Computed values

* Sc3BiAs (space group #62): r²SCAN (remark: the magnetic order is undecided) maximum on-site magnetic moment 0.16 Bohr magnetons, magnetisation μ_0M 0.07 T, modulus of the electron spin polarization P(E_F) 21 %, lowest energy among non-FM spin configurations, referenced to FM 1 meV per magnetic atom